Crystal & Symmetry & Method & Calculated E_g [eV] \\
\hline
Gd3O6Sc & Cmc2_1 & HSE06 hybrid DFT & 5.23 \\